Within r2SCAN meta-GGA, F-43m BP containing 6.7×10²⁰ cm⁻³ of S_P defects (1.56% of P sites) (periodic array of neutral dopants, at the undoped r2SCAN lattice) (remark: not checked against measurements) is found to have a difference in Fermi level depth in the conduction band (with SOC minus without, undoped host, rigid bands, equal electron count) of 0.000 eV.